Crystal, System, Functional, Remark, Result
the reaction Ti(CH3CH(CH3)O)* → Ti(CH3CH(CH2)O)* + H* on Si/Ti-terminated C54-TiSi2(131) (axes a < b < c), -, harmonic transition-state theory on optB88-vdW//rev-vdW-DF2, "the same calculation in rev-vdW-DF2 missed its lab check on barriers; the barrier may be too low, as DFT didn't follow the whole path", "base-10 logarithm of the forward reaction rate constant in s⁻¹ at 200 °C 7.1; base-10 logarithm of the forward reaction rate constant in s⁻¹ at 300 °C 8.0; base-10 logarithm of the forward reaction rate constant in s⁻¹ at 400 °C 8.7; 300 °C reverse rate constant per site at unit coverages, log10(k/s⁻¹) 10.1"
reaction Mo(CH2CHCH2)Cp(CO)2* → Mo(cyclo[CCHCHCHCH])(CH2CHCH2)(CO)2* + H* on Mo(321) precovered with 1.8 CH2CHCH2 per nm², A = 1.67 nm², harmonic transition-state theory on rev-vdW-DF2, "this method missed its lab check on clean surfaces' barriers; the layer rearranges into a higher form than its reference, and a lower one may exist; an adsorbate's ring lies on the surface, and has nearly left its metal; the search may have missed a lower arrangement of the layer; may be too fast, as any rise to the separated fragments isn't counted", base-10 logarithm of the forward reaction rate constant in s⁻¹ at 200 °C 4.6; base-10 logarithm of the forward reaction rate constant in s⁻¹ at 300 °C 6.1; base-10 logarithm of the forward reaction rate constant in s⁻¹ at 400 °C 7.2
ZrBr4* + AlI3* → AlBrI3* + ZrBr3* on the Al-terminated (110) surface of D0₂₃ ZrAl3, -, harmonic transition-state theory on optB88-vdW//rev-vdW-DF2, the same calculation in rev-vdW-DF2 missed its lab check on barriers; further bonds break past the saddle, "lg(k_f/s⁻¹) at 200 °C, site-normalised, unit coverages -1.6; lg(k_f/s⁻¹) at 300 °C, site-normalised, unit coverages 1.1; lg(k_f/s⁻¹) at 400 °C, site-normalised, unit coverages 2.9; 300 °C reverse rate constant per site at unit coverages, log10(k/s⁻¹) 12.8"
reaction Hf(MeCp)2(CH3)* → Hf(MeCp)2* + CH3* on Si-terminated HfSi(210) (axes b < c < a), -, harmonic transition-state theory on optB88-vdW//rev-vdW-DF2, the same calculation in rev-vdW-DF2 missed its lab check on barriers, "base-10 logarithm of the forward reaction rate constant in s⁻¹ at 200 °C 1.9; base-10 logarithm of the forward reaction rate constant in s⁻¹ at 300 °C 3.7; base-10 logarithm of the forward reaction rate constant in s⁻¹ at 400 °C 5.0; 300 °C reverse rate constant per site at unit coverages, log10(k/s⁻¹) 11.2"
the reaction Ni(CH2CHCH2)(Cp)* → Ni(CH2CHCH2)* + (Cp)* on Ni-terminated δ-Ni2Si(100) (axes b < a < c) precovered with 22.9 Ni per nm², 1.05 nm² cell, harmonic transition-state theory on rev-vdW-DF2, "this method missed its lab check on clean surfaces' barriers; an adsorbate's ring lies on the surface, and has nearly left its metal; an adsorbed state may be short-lived; the program warned about an electronic state; may be too fast, as any rise to the separated fragments isn't counted", base-10 logarithm of the forward reaction rate constant in s⁻¹ at 200 °C 9.5; base-10 logarithm of the forward reaction rate constant in s⁻¹ at 300 °C 10.0; base-10 logarithm of the forward reaction rate constant in s⁻¹ at 400 °C 10.3
the reaction RuO4* → RuO3* + O* on Ru/Si-terminated CsCl-type RuSi(110) precovered with 6.2 Cl per nm², 0.97 nm² cell, harmonic transition-state theory on optB88-vdW//rev-vdW-DF2, "the same calculation in rev-vdW-DF2 missed its lab check on clean surfaces' barriers; the surface itself rearranges; the layer rearranges into a higher form than its reference, and a lower one may exist; the saddle has no imaginary mode on a rigid slab; the search may have missed a lower arrangement of the layer; may be too fast, as any rise to the separated fragments isn't counted", base-10 logarithm of the forward reaction rate constant in s⁻¹ at 200 °C 12.5; base-10 logarithm of the forward reaction rate constant in s⁻¹ at 300 °C 12.6; base-10 logarithm of the forward reaction rate constant in s⁻¹ at 400 °C 12.7
reaction Ni(dmap)2* → Ni(CH3N(CH3)CHCH(CH3)O)(dmap)* + H* on Ni/Si-terminated NiSi(111) precovered with 3.9 CH3 per nm², "1.54 nm² cell, dmap: 1-dimethylamino-2-propoxide", harmonic transition-state theory on RPBE//rev-vdW-DF2, "a bond is so stretched that an adsorbate may be little more than its pieces; the layer rearranges into a higher form than its reference, and a lower one may exist; may be too fast, as any rise to the separated fragments isn't counted", base-10 logarithm of the forward reaction rate constant in s⁻¹ at 200 °C -8.6; base-10 logarithm of the forward reaction rate constant in s⁻¹ at 300 °C -4.7; base-10 logarithm of the forward reaction rate constant in s⁻¹ at 400 °C -1.9
reaction Al(Me-amd)I* → Al(Me-amd)* + I* on Al/Cu-terminated η2-CuAl(001) (axes b < c < a), "Me-amd: N,N'-dimethylacetamidinate", harmonic transition-state theory on rev-vdW-DF2, this method missed its lab check on barriers; the saddle has no imaginary mode on a rigid slab, "base-10 logarithm of the forward reaction rate constant in s⁻¹ at 200 °C 6.6; base-10 logarithm of the forward reaction rate constant in s⁻¹ at 300 °C 7.7; base-10 logarithm of the forward reaction rate constant in s⁻¹ at 400 °C 8.4; 300 °C reverse rate constant per site at unit coverages, log10(k/s⁻¹) 12.2"
elementary step HCOOH* → COOH* + H* on Ru(0001) precovered with 1.3 cyclopentadienyl groups per nm², A = 1.59 nm², harmonic transition-state theory on RPBE//rev-vdW-DF2, -, "base-10 logarithm of the forward reaction rate constant in s⁻¹ at 200 °C 7.5; base-10 logarithm of the forward reaction rate constant in s⁻¹ at 300 °C 8.3; base-10 logarithm of the forward reaction rate constant in s⁻¹ at 400 °C 9.0; 300 °C reverse rate constant per site at unit coverages, log10(k/s⁻¹) 3.3"
reaction AlH(iPr-amd)* → Al(iPr-amd)* + H* on Al-terminated NiAl(100), "iPr-amd: N,N'-diisopropylacetamidinate", harmonic transition-state theory on RPBE//rev-vdW-DF2, -, "base-10 logarithm of the forward reaction rate constant in s⁻¹ at 200 °C 2.9; base-10 logarithm of the forward reaction rate constant in s⁻¹ at 300 °C 4.8; base-10 logarithm of the forward reaction rate constant in s⁻¹ at 400 °C 6.2; 300 °C reverse rate constant per site at unit coverages, log10(k/s⁻¹) 5.5"
reaction Rh(acac)(CO)2* → Rh(CH3C(O)CHC(CH2)O)(CO)2* + H* on Rh(100), acac: acetylacetonate, harmonic transition-state theory on optB88-vdW//rev-vdW-DF2, the same calculation in rev-vdW-DF2 missed its lab check on barriers, "base-10 logarithm of the forward reaction rate constant in s⁻¹ at 200 °C 8.9; base-10 logarithm of the forward reaction rate constant in s⁻¹ at 300 °C 9.7; base-10 logarithm of the forward reaction rate constant in s⁻¹ at 400 °C 10.3; 300 °C reverse rate constant per site at unit coverages, log10(k/s⁻¹) 8.0; log10 of the fraction of gas-phase collisions with the surface that lead to reaction at 300 °C 0.0"
Ir(CH2CHCH2)(CO)3* → Ir(CH2CCH2)(CO)3* + H* on Ir(211) already carrying 7.7 × 10¹⁴ CO/cm², A = 1.82 nm², harmonic transition-state theory on optB88-vdW//rev-vdW-DF2, "the same calculation in rev-vdW-DF2 missed its lab check on clean surfaces' barriers; an adsorbed state may be short-lived; it may split as it lands; may be too fast, as any rise to the separated fragments isn't counted", base-10 logarithm of the forward reaction rate constant in s⁻¹ at 200 °C 13.0; base-10 logarithm of the forward reaction rate constant in s⁻¹ at 300 °C 13.1; base-10 logarithm of the forward reaction rate constant in s⁻¹ at 400 °C 13.1
the reaction AlF2* → AlF* + F* on Al-terminated Ni2Al3(10-11), -, harmonic transition-state theory on r2SCAN+rVV10//rev-vdW-DF2, the same calculation in rev-vdW-DF2 missed its lab check on barriers, "base-10 logarithm of the forward reaction rate constant in s⁻¹ at 200 °C 8.1; base-10 logarithm of the forward reaction rate constant in s⁻¹ at 300 °C 8.9; base-10 logarithm of the forward reaction rate constant in s⁻¹ at 400 °C 9.4; 300 °C reverse rate constant per site at unit coverages, log10(k/s⁻¹) 6.4"
reaction Al(C2H5)2(Cp)* → Al(C2H5)(Cp)* + C2H5* on Al-terminated θ-CuAl2(001), -, harmonic transition-state theory on rev-vdW-DF2, "this method missed its lab check on barriers; an adsorbate's ring lies on the surface, and has nearly left its metal", base-10 logarithm of the forward reaction rate constant in s⁻¹ at 200 °C 10.2; base-10 logarithm of the forward reaction rate constant in s⁻¹ at 300 °C 10.7; base-10 logarithm of the forward reaction rate constant in s⁻¹ at 400 °C 11.1
the reaction TiCl4* + Al* → TiCl3* + AlCl* on Al-terminated γ-TiAl(110) precovered with 17.5 Al per nm², 1.37 nm² cell, harmonic transition-state theory on r2SCAN+rVV10//rev-vdW-DF2, "the same calculation in rev-vdW-DF2 missed its lab check on clean surfaces' barriers; the energy of spin polarization is rev-vdW-DF2's; the barrier may be too low, as DFT didn't follow the whole path; DFT didn't follow the whole path; the slab's lower magnetic state isn't used; may be too fast, as any rise to the separated fragments isn't counted", "lg(k_f/s⁻¹) at 200 °C, site-normalised, unit coverages 9.0; lg(k_f/s⁻¹) at 300 °C, site-normalised, unit coverages 9.7; lg(k_f/s⁻¹) at 400 °C, site-normalised, unit coverages 10.3"
the reaction RhCl(CO)2* → Rh(CO)2* + Cl* on Al/Rh-terminated RhAl(110) precovered with 11.9 H per nm², 1.01 nm² cell, harmonic transition-state theory on RPBE//rev-vdW-DF2, "the barrier may be too high, as the path starts above the reactants' lowest state; the saddle has no imaginary mode on a rigid slab; may be too fast, as any rise to the separated fragments isn't counted", "base-10 logarithm of the forward reaction rate constant in s⁻¹ at 200 °C 8.0; base-10 logarithm of the forward reaction rate constant in s⁻¹ at 300 °C 8.9; base-10 logarithm of the forward reaction rate constant in s⁻¹ at 400 °C 9.6; log10 of the reactive sticking coefficient at 300 °C, neglecting site blocking by the layer 0.0"